DFT results

| Compound | Symmetry | Case | Theory | Result |
|---|---|---|---|---|
| cubic SrTiO3 | Pm-3m | +1% biaxial strain in the (110) plane | GGA-PBE | E_strained − E_unstrained 2.426 meV per atom; average of the two in-plane principal stresses (tension taken as positive) 3.377 GPa |
| ordered Ta0.5Nb0.5P | Pc | under biaxial strain of -0.75% in the (001) plane | GGA-PBEsol | E_strained − E_unstrained 2.466 meV per atom; average of the two in-plane principal stresses (tension taken as positive) -3.213 GPa |
| BaBi2Mg2 | P-3m1 | under biaxial strain of +1.5% in the (0001) plane | PET-OMAD-S+D3(BJ) (machine-learned potential) | E_strained − E_unstrained 3.206 meV per atom; average of the two in-plane principal stresses (tension taken as positive) 1.031 GPa |
| Re4As6S3 | R3m | +2% uniaxial strain along [11-20], other dimensions held | MACE-MPA-0 (machine-learned potential) | E_strained − E_unstrained 3.797 meV per atom; axial stress under uniaxial loading (tensile positive) 3.040 GPa |
| Cu3Ni2 | C2/m | under biaxial strain of -0.75% in the (100) plane | PET-MAD-S 1.6 (machine-learned potential) | E_strained − E_unstrained 1.196 meV per atom; average of the two in-plane principal stresses (tension taken as positive) -2.330 GPa |
| WCu | R-3m | -2.25% biaxial strain in the (0001) plane | SevenNet-0 (machine-learned potential) | E_strained − E_unstrained 56.42 meV per atom; average of the two in-plane principal stresses (tension taken as positive) -29.21 GPa |
| In4PAsSb2 | P3m1 | -2.25% biaxial strain in the (0001) plane, other dimensions held | RPBE | E_strained − E_unstrained 10.67 meV per atom; average of the two in-plane principal stresses (tension taken as positive) -2.379 GPa |
| ordered Si0.5Sn0.5 | Pmma | under biaxial strain of +0.75% in the (001) plane | GFN1-xTB (tight binding) | E_strained − E_unstrained 0.663 meV per atom; average of the two in-plane principal stresses (tension taken as positive) 0.566 GPa |
| NbSi4Ti | F222 | uniaxial [001] strain of -1.5% | SevenNet-l3i5 (machine-learned potential) | E_strained − E_unstrained 3.272 meV per atom; axial stress under uniaxial loading (tensile positive) -4.847 GPa |
| Hf2Zr2N3 | R3m | +0.8% biaxial strain in the (0001) plane | PET-OMat-S (machine-learned potential) | E_strained − E_unstrained 2.308 meV per atom; average of the two in-plane principal stresses (tension taken as positive) 3.308 GPa |
| Cs2SeBr6 | Fm-3m | -1% biaxial strain in the (001) plane | GGA-PBE | E_strained − E_unstrained 0.509 meV per atom; average of the two in-plane principal stresses (tension taken as positive) -0.245 GPa |
| MnTiO3 | R3c | +3% biaxial strain in the (0001) plane | MACE-MPA-0 (machine-learned potential) | E_strained − E_unstrained 20.68 meV per atom; average of the two in-plane principal stresses (tension taken as positive) 9.405 GPa |
| ordered Sc0.25Ga0.75N | Pm-3m | under biaxial strain of +1% in the (110) plane | GFN1-xTB (tight binding) | E_strained − E_unstrained 1.494 meV per atom; average of the two in-plane principal stresses (tension taken as positive) 2.396 GPa |
| ordered Mg0.5Zn0.5O | P4/mmm | uniaxial [100] strain of -1.5% | GGA-PBE | E_strained − E_unstrained 1.656 meV per atom; axial stress under uniaxial loading (tensile positive) -3.619 GPa |
| GaInS3 | R3c | under biaxial strain of +3% in the (0001) plane | GGA-PBEsol | E_strained − E_unstrained 18.27 meV per atom; average of the two in-plane principal stresses (tension taken as positive) 4.708 GPa |
| SnSi7 | R3m | -2% biaxial strain in the (0001) plane | PET-OMAD-S (machine-learned potential) | E_strained − E_unstrained 8.983 meV per atom; average of the two in-plane principal stresses (tension taken as positive) -3.392 GPa |